First-principles data

Th3P4-type Th3Sb4 by r²SCAN + SOC → spin splitting ΔEVB 0.00 meV, SOC-induced conduction-band spin splitting 2 meV